Calculated properties

Calculations on MoCl5 adsorbed on a full inhibitor layer of aniline (bound by aniline → C6H6N* + ½ H2; 3.7 per nm²) on Cu (110), bare (surface cell area 1.08 nm², p = 10 Pa) with transition-state theory on rev-vdW-DF2//r2SCAN+rVV10 (remark: not checked against measurements; each molecule is taken to wait as the bound ion; it binds more strongly between the inhibitors; the adsorbed precursor is ionized, so this holds only at about one per cell; with estimated vibrations) yield a log10(equilibrium coverage) of the molecularly adsorbed species at 400 °C, as a fraction of sites and with reactions neglected of -5.1.